rutile chromium(IV) oxide(001) surface (space group P4₂/mnm), 5.8 Å thick | DFT (PBEsol) | largest local spin magnetic moment μ_spin: 2.616 μ_B
Na₂Sr₂CS (space group P6̄), As on the S site (As_S) (site 2 of 3), 1 out of 6 | DFT (PBEsol) | largest local spin magnetic moment μ_spin: 0.137 μ_B
AlGaNP (space group R3m), neutral vacancy on the P sublattice (V_P), supercell size: 28 atoms | DFT (PBEsol) | largest local spin magnetic moment μ_spin: 0.079 μ_B
delafossite LaCuO₂ (space group R3̄m), neutral antisite La on the Cu sublattice (La_Cu), supercell size: 32 atoms | PBE+D3(BJ) | largest local spin magnetic moment μ_spin: 0.000 μ_B
Cs₂CuF₆ (space group Fm3̄m) | DFT-LDA | largest local spin magnetic moment μ_spin: 0.433 μ_B
CrB (space group Cmcm), (001) surface, 21.7 Å film | DFT (PBEsol) (remark: doubtful: differences from other cells or methods may come from unequal k-meshes, smearings or other settings) | largest local spin magnetic moment μ_spin: 1.051 μ_B
hexagonal lanthanum sesquioxide (space group P3̄m1), neutral vacancy on the La sublattice (V_La), 30-atom supercell at +1% (0001) epitaxial strain | DFT (PBE) | largest local spin magnetic moment μ_spin: 0.262 μ_B
rhombohedral barium metatitanate, In on the Ti site (In_Ti), 1 out of 7 | DFT (PBEsol) | largest local spin magnetic moment μ_spin: 0.059 μ_B
Ga3Al2Sb5 (space group Cm), neutral Sb-on-Ga antisite (site 1 of 3), 30-atom cell | hybrid DFT (HSE06) | largest local spin magnetic moment μ_spin: 0.000 μ_B
Mg₃Al₂N₄ (space group C2/c), Na on the Mg site (Na_Mg) (12-fold site), 8.33% Na-doped | mBJ | largest local spin magnetic moment μ_spin: 0.124 μ_B
ordered Si₂.₅Ge₀.₅N₄ (space group Pm), neutral vacancy on the Si sublattice (V_Si) (site 3 of 5), supercell size: 28 atoms | DFT (r2SCAN) (remark: doubtful) | largest local spin magnetic moment μ_spin: 0.758 μ_B
MnZnS₂(112̄0) surface (space group P3m1), 3.8 Å thick | DFT-LDA (remark: not the ground state) | largest local spin magnetic moment μ_spin: 4.721 μ_B
4H-CdI2 (space group P63mc), Te substituting for I (site 1 of 2), 1 in 16 | r2SCAN+D4 | largest local spin magnetic moment μ_spin: 0.343 μ_B
SnSb₂Te₄, In on the Sn site (In_Sn) in a sheet, 1 out of 4 | r2SCAN+rVV10 | largest local spin magnetic moment μ_spin: 0.149 μ_B
rhombohedral Al4C3 (space group R-3m), neutral C vacancy (6-fold site), 49-atom cell | optB88-vdW | largest local spin magnetic moment μ_spin: 0.046 μ_B
Li2MnO2 (space group P-3m1), (0001) surface, 10.5 Å film | PW91 | largest local spin magnetic moment μ_spin: 4.507 μ_B
rutile manganous fluoride, neutral H at an interstitial site (Hᵢ), supercell size: 24 atoms | AM05 (remark: doubtful) | largest local spin magnetic moment μ_spin: 4.067 μ_B
FeIn₂O₄ (space group Fd3̄m) | DFT (PBE) | largest local spin magnetic moment μ_spin: 3.691 μ_B
Cd₄MnTe₅ (space group I4̄) | DFT (PBE) | largest local spin magnetic moment μ_spin: 4.060 μ_B
Cs₃V₂CrF₁₂ (space group Amm2) | HSE03 | largest local spin magnetic moment μ_spin: 2.379 μ_B
Mn2SSe (space group P3m1), (11-20) surface, 6.0 Å film | vdW-DF2 (remark: not the ground state) | largest local spin magnetic moment μ_spin: 4.439 μ_B
PbBiFeTiO₆ (space group Imm2) | mBJ | largest local spin magnetic moment μ_spin: 4.050 μ_B
MnNiCl₂Br₂ (space group C2/m), nanosheet, 2L | rVV10 | largest local spin magnetic moment μ_spin: 4.323 μ_B
B2 CoFe | PW91 | largest local spin magnetic moment μ_spin: 2.683 μ_B [experiment: ordered moment = 2.9 μB (for Fe)]
HZn₂AsO₅ (space group P1̄), Si on the As site (Si_As), 1 out of 4 | PW91 | largest local spin magnetic moment μ_spin: 0.174 μ_B
FePd3 (space group Pmmm), (110) surface, 6.7 Å film | DFT (PBE) (remark: doubtful: differences from other cells or methods may come from unequal k-meshes, smearings or other settings) | largest local spin magnetic moment μ_spin: 3.295 μ_B
BaFe₂Se₃(001) surface (space group Pnma), 4.5 Å thick | DFT (PBE) (remark: not the ground state) | largest local spin magnetic moment μ_spin: 3.363 μ_B
diiron trioxide (space group R3̄c) | HSEsol | largest local spin magnetic moment μ_spin: 0.906 μ_B [experiment: ordered moment = 5 μB (α, corundum, for Fe)]
ordered CrBr₀.₅Cl₂.₅, nanosheet | HSEsol | largest local spin magnetic moment μ_spin: 2.958 μ_B
FeCoNi (space group Imm2), (100) surface, 4.8 Å film | DFT-LDA | largest local spin magnetic moment μ_spin: 2.736 μ_B
BiFe₂AlO₆ (space group R3) | DFT (PBEsol) | largest local spin magnetic moment μ_spin: 3.640 μ_B
ζ-diniobium pentoxide, neutral vacancy on the Nb sublattice (V_Nb), supercell size: 28 atoms | DFT (PBE) (remark: doubtful) | largest local spin magnetic moment μ_spin: 1.196 μ_B